Computed values

MgScAlO4 (magnesium scandium aluminum oxide) (Imma, no. 74) by DFT (PBEsol) => formation energy -3.19 eV/atom
intermetallic CaLaIrCu (P3m1, no. 156) by r2SCAN meta-GGA => formation energy -0.43 eV/atom
intermetallic Pd5Sn7 (I4mm, no. 107) by SevenNet-l3i5 (machine-learned potential) => formation energy -0.44 eV/atom
GdYMn2Fe2Si4 (C222, no. 21) by DFT (PBEsol) => formation energy -0.70 eV/atom
Al7GaC2O8 (Cm, no. 8) by SevenNet-0+D3(BJ) (machine-learned potential) => formation energy -2.22 eV/atom
Pb4MgSe5 (R-3m) by PET-OMAD-S (machine-learned potential) => formation energy -0.66 eV/atom
GaNbO4 (I-4) by r2SCAN meta-GGA => formation energy -2.44 eV/atom
Zn3SeTe2 (P63mc, no. 186) by SOGGA => formation energy -0.41 eV/atom
Pd2Si (palladium silicide) (R-3m, no. 166) by rSCAN => formation energy -0.59 eV/atom; vs lab value: Pd2Si (P-62m): formation enthalpy -0.8297 eV/atom
Ti2CN4 (P-3m1, no. 164) by DFT-LDA => formation energy -1.12 eV/atom
BaPdS2O6 (C2/c, no. 15) by r2SCAN meta-GGA => formation energy -1.62 eV/atom
ZnIn3SbTe4 (P1, no. 1) by PET-OMat-S+D3(BJ) (machine-learned potential) => formation energy -0.25 eV/atom
HgMg3Se3Te (P3m1, no. 156) by r2SCAN+rVV10 => formation energy -1.08 eV/atom
intermetallic TaAl2 (Cmmm, no. 65) by r2SCAN meta-GGA => formation energy -0.27 eV/atom
Ir2Te (iridium telluride) (P63/mmc, no. 194) by MACE-MPA-0 (machine-learned potential) (remark: doubtful: it relaxed to a cell whose proportions differ from the given one's by over 8%) => formation energy 0.33 eV/atom
Ti3VSi2 (titanium vanadium silicide) (Cmmm, no. 65) by HSE06 hybrid DFT (remark: doubtful: it includes the strain energy of another functional's geometry) => formation energy -0.59 eV/atom
In4GaN5 (Imm2) by r2SCAN meta-GGA => formation energy -0.17 eV/atom
Ba3In2As4 (barium indium arsenide) (C2/m, no. 12) by DFT (PBEsol) => formation energy -0.85 eV/atom
CdHg2Te3 (cadmium mercury telluride) (P3m1, no. 156) by r2SCAN meta-GGA => formation energy -0.32 eV/atom
intermetallic Y3ZnHgIn (I4/mmm, no. 139) by r2SCAN meta-GGA => formation energy -0.54 eV/atom
intermetallic W2CuGa (Pmmm, no. 47) by HSE06 hybrid DFT => formation energy 0.33 eV/atom
SrRhGe3 (I4mm) by r2SCAN+SOC => formation energy -0.60 eV/atom
WRu3N4 (tungsten ruthenium nitride) (P3m1, no. 156) by MS0 => formation energy 0.38 eV/atom
intermetallic Ni4NbV3 (I4/mmm, no. 139) by DFT (PBEsol) => formation energy -0.17 eV/atom